Simulation summary

| crystal | space group | system | method | result |
|---|---|---|---|---|
| ZrCuGa | P-6m2 | Sc substituting for Zr (site 1 of 2), 1 in 12 | GGA-PBEsol | D(E) averaged from about 0.4 eV below to about 0.4 eV above E_F 0.505 states/eV per atom |
| InScZr4 | No. 65 | (010) face, 14.1 Å slab | r²SCAN | surface energy 1.98 J/m2 |
| Pd6Sb2Sn | No. 189 | - | r²SCAN | calculated VBM–CBM gap 0.00 eV |
| Ge2N2O | No. 8 | point defect Ag_Ge, 1 out of 12 | PET-OMat-S (machine-learned potential) | substitution energy 6.97 eV |
| GeIrSr2 | No. 38 | (110) face, 9.5 Å slab | GGA-PBEsol | D(E) averaged from about 0.2 eV below to about 0.2 eV above E_F 0.598 states/eV per atom |
| Mg2Tl | No. 189 | (10-10) face, 21.1 Å slab | r²SCAN | D(E) averaged from about 0.2 eV below to about 0.2 eV above E_F 0.332 states/eV per atom |
| ordered ScP0.5As0.5 | No. 123 | point defect Se_As, 1 out of 8 | PET-MAD-S 1.6 (machine-learned potential) | substitution energy -0.91 eV |
| YAg8Al4 | C2/m | Zn substituting for Al, 1 in 8 | GGA-PBEsol | substitution energy 0.25 eV |